Calculated properties

Within r2SCAN+rVV10, CuMnFeTe₃ in P2₁/m, #11 is found to have a worst-axis resistivity scaling figure of merit ρ_0 × λ of 137 ×10⁻¹⁶ Ω m² and a current spin polarization of 17 %.

Nd6Mg23C in Fm-3m was studied in r2SCAN, where its CIELAB lightness equals 84, its CIE 1976 a* coordinate equals 4, its yellowness (b*) equals -5 and its C*_ab equals 6.

HfZr₂TiN in P4/mmm, #123 was studied in r2SCAN, where its average Bader volume of Hf equals 25.4 Å³, its average Bader volume of Zr equals 17.8 Å³, its average Bader volume of Ti equals 14.2 Å³ and its average Bader volume of N equals 12.3 Å³.

Within r2SCAN+rVV10, Rb₂AgCmBr₆ in Fm3̄m, #225 is found to have a heat of formation of -1.7 eV/atom.